DFT results

Au8Cu4Bi (C2/m), neutral Au vacancy (site 1 of 4), 26-atom cell by r2SCAN+SOC → density of states within about 0.4 eV of the Fermi energy 0.343 states/eV per atom
yttrium manganese copper carbide Y2MnCuC (P4/mmm), V_Cu^{0}, supercell of 30 atoms by BEEF-vdW (remark: not the ground state) → density of states within about 0.4 eV of the Fermi energy 0.832 states/eV per atom, degree of spin polarisation around E_F -39.95 %, total magnetization of the cell 12.17 Bohr magnetons, maximum atom-resolved spin moment 2.552 Bohr magnetons
tantalum vanadium tungsten silicide TaVWSi6 (Fmm2), (010) face, d_slab = 7.9 Å by HSE06 → vacuum work function 4.29 eV
V2W (I4/mmm), neutral O interstitial, 27-atom cell, V-rich by LDA (remark: doubtful: it includes the strain energy of another functional's geometry) → energy of formation -3.75 eV
Zr-Pd-Cu-In compound ZrPdCuIn (F-43m) by PBEsol → volume 16.8 Å³ per atom
TaNb5As2P4 (Cm), V_Nb^{0} (site 3 of 5), supercell of 36 atoms by r2SCAN → mean outward displacement of first-shell atoms from the defect site -0.013 Å, maximum host-atom displacement 0.069 Å
Au-Ag-Sn compound Au4AgSn (C2/m), (010) face, d_slab = 13.2 Å by r2SCAN → vacuum work function 4.79 eV
Sr-Pd-Zn-Sn compound SrPdZnSn2, (100)-cut slab, around 9 Å in thickness, indices relative to the ordered structure's axes, outermost Pd exchanged for Ni by HSE06 → calculated band gap 0.00 eV
C15 TiCo2 (Fd-3m), Rh substituting for Ti, 1 in 8 by SOGGA → substitutional energy 0.43 eV
(010) ordered Mg0.25Cd0.75S0.75Se0.25 surface (Cm), d_slab = 8.3 Å by r2SCAN → VBM depth below vacuum 6.34 eV
hafnium oxide Hf3O (P6322), (11-20) face, d_slab = 8.3 Å by PBEsol → vacuum work function 3.54 eV
manganese platinum selenide MnPt2Se6, V_Pt^{0} in a sheet, supercell of 27 atoms by r2SCAN+rVV10 (remark: doubtful) → VBM depth below vacuum 5.42 eV
(110) elpasolite-type Cs2NaAlF6 surface, d_slab = 6.1 Å by PBEsol+D3 → E_vac − E_CBM 1.04 eV
(100) Sr2MnO3Cl surface (P4/nmm), d_slab = 3.9 Å by PBEsol+DMFT → largest lasting magnetic moment of any d shell in the paramagnetic regime 3.883 Bohr magnetons, largest instantaneous d-shell magnetic moment 3.968 Bohr magnetons
beryllium zinc sulfide BeZn3S4 (I-42m) by PET-OMat-S (machine-learned potential) → formation enthalpy -0.87 eV atom⁻¹
strontium chromium oxide Sr3Cr2O8 (C2) by HSE06 (remark: doubtful) → calculated largest eigenvalue gap in the neighborhood of the Fermi level 2.286 eV